[band alignment (HSE06, as a correction to r²SCAN+rVV10)] Bi1 Na1 O4 Ti1 [No. 57], (100)-oriented surface: lower of the HSE06 electron and hole injection barriers from CdTe = -0.29 eV, HSE06 hole injection barrier from CdTe at the lowest-energy surface = -0.29 eV, E_CBM − E_CBM(CdTe) for the most stable facet in HSE06 = 2.26 eV